First-principles data

| compound | case | theory | remark | result |
|---|---|---|---|---|
| reaction CH2* → CH* + H* on Ir(111) precovered with 7.8 CH per nm² | 1.03 nm² cell | rev-vdW-DF2 | not checked against measurements | reaction energy relative to isolated adsorbed species, without coadsorbate interactions -0.25 eV |
| H-covered (000-1) face of 4H-SiC | reaction H* + H* → H2(g) (recombinative desorption) at two neighbouring top atoms (C-H and C-H), 0.98 nm² cell | RPBE//r²SCAN+rVV10 | not checked against measurements | reaction energy including product desorption 3.93 eV |